Computed values

r²SCAN run on InGaZnO4 with an amorphous structure, Zn atom (neighbours O at 1.94, 1.98 and 2.08 Å; nearest metal In at 2.83 Å; 5.28 Å from the defect) with the most spin in its sphere at an O vacancy holding one H (charge 0; as H on metal; the missing O was bonded to 1 In and 3 Zn; nearest metals Zn at 1.7 Å, Zn at 1.9 Å, Zn at 2.6 Å, In at 2.7 Å and Ga at 3.2 Å) (remark: not checked against measurements; a learned potential made the glass; the isotropic part lacks core polarization; this form is never the stable one in HSE06) finished: isotropic HFCC of ⁶⁷Zn = 391 MHz, ⁶⁷Zn hyperfine principal value (smallest in magnitude) = 379 MHz, intermediate-magnitude principal value of the ⁶⁷Zn hyperfine tensor = 382 MHz, ⁶⁷Zn hyperfine coupling Azz (largest-magnitude principal value) = 413 MHz